With GGA-PBE, we obtain for Zn₃CdS₂Se₂ (P3m1, no. 156) (under uniaxial strain of -2.4% in the [11̄00] direction) a lattice parameter a of 3.950 Å, a unit-cell parameter c of 13.36 Å, a D_calc of 4.799 g/cm^3, a mean nearest-neighbour distance of 2.428 Å, a smallest first-neighbour distance of selenium of 2.450 Å and a first-shell Se bond distance (max.) of 2.597 Å.

Calculations on AlFeLa₂O₆ (R3̄, no. 148) (-1.5% biaxial strain parallel to (0001)) with GGA-PBEsol yield a lattice parameter a of 5.283 Å, a unit-cell parameter c of 13.14 Å, a D_calc of 7.160 g/cm^3, a mean nearest-neighbour distance of 1.995 Å, a smallest first-neighbour distance of lanthanum of 2.473 Å and a first-shell La bond distance (max.) of 2.810 Å.

Calculations on TiGe₂O₆ (C2, no. 5) with GGA-PBE yield a lattice parameter a of 9.664 Å, a cell parameter along the b axis of 5.107 Å, a unit-cell parameter c of 5.876 Å, a D_calc of 3.313 g/cm^3, a mean nearest-neighbour distance of 1.767 Å and a lattice angle β of the conventional cell of 91.53 deg.

Calculations on MnNiP (P-62m) (-1.2% biaxial strain in the (0001) plane) with DFT-LDA yield a lattice parameter a of 5.653 Å, a unit-cell parameter c of 3.415 Å, a D_calc of 7.622 g/cm^3, a mean nearest-neighbour distance of 2.196 Å, a smallest first-neighbour distance of manganese of 2.275 Å and a first-shell Mn bond distance (max.) of 2.625 Å.

With GGA-PBE, we obtain for Sr2TiHfO6 (P4/mmm) (at 4.5 GPa) a lattice parameter a of 4.020 Å, a unit-cell parameter c of 7.974 Å, a D_calc of 6.412 g/cm^3, a mean nearest-neighbour distance of 2.132 Å, a smallest first-neighbour distance of strontium of 2.764 Å and a first-shell Sr bond distance (max.) of 2.899 Å.

With GGA-PBEsol, we obtain for TcOsO₆ (P4/mmm, no. 123) (under uniaxial strain of +1% in the [001] direction) a lattice parameter a of 5.273 Å, a unit-cell parameter c of 3.763 Å, a D_calc of 6.097 g/cm^3, a mean nearest-neighbour distance of 1.868 Å, a smallest first-neighbour distance of technetium of 1.866 Å and a first-shell Tc bond distance (max.) of 1.882 Å.

With rVV10, we obtain for MoWTe4 (C2/m) (-1.5% uniaxial strain along [010]) a lattice parameter a of 29.24 Å, a cell parameter along the b axis of 3.544 Å, a unit-cell parameter c of 6.254 Å, a D_calc of 8.290 g/cm^3, a mean nearest-neighbour distance of 2.759 Å and a smallest first-neighbour distance of molybdenum of 2.757 Å.

Calculations on Cd₃F₂Br₄ (I4/mmm, no. 139) (pressurized to 3 GPa) with GGA-PBE yield a lattice parameter a of 7.821 Å, a unit-cell parameter c of 8.469 Å, a D_calc of 4.455 g/cm^3, a mean nearest-neighbour distance of 2.428 Å, a smallest first-neighbour distance of cadmium of 2.117 Å and a first-shell Cd bond distance (max.) of 2.677 Å.

Calculations on Sn₂CuAu (P3̄m1, no. 164) (+3% biaxial strain parallel to (0001)) with GGA-PBEsol yield a lattice parameter a of 4.352 Å, a unit-cell parameter c of 15.56 Å, a D_calc of 9.721 g/cm^3, a mean nearest-neighbour distance of 2.671 Å, a smallest first-neighbour distance of gold of 2.575 Å and a first-shell Au bond distance (max.) of 2.879 Å.

With GGA-PBE, we obtain for lanthanum yttrium sulfide (LaYS₃) (P3m1, no. 156) a lattice parameter a of 4.521 Å, a unit-cell parameter c of 7.105 Å, a D_calc of 4.278 g/cm^3 and a mean nearest-neighbour distance of 2.794 Å.

Calculations on Zr₂Hf₂CN₃ (R3̄m, no. 166) (+1.5% biaxial strain parallel to (0001)) with GGA-PBE yield a lattice parameter a of 3.300 Å, a unit-cell parameter c of 31.54 Å, a D_calc of 9.941 g/cm^3, a mean nearest-neighbour distance of 2.287 Å, a smallest first-neighbour distance of carbon of 2.310 Å and a first-shell C bond distance (max.) of 2.310 Å.

With GGA-PBEsol, we obtain for Pd₃Pt₅Si₈ (Pm, no. 6) (pressurized to 1.5 GPa) a lattice parameter a of 5.545 Å, a cell parameter along the b axis of 3.552 Å, a unit-cell parameter c of 11.90 Å, a D_calc of 10.76 g/cm^3, a mean nearest-neighbour distance of 2.422 Å and a smallest first-neighbour distance of palladium of 2.418 Å.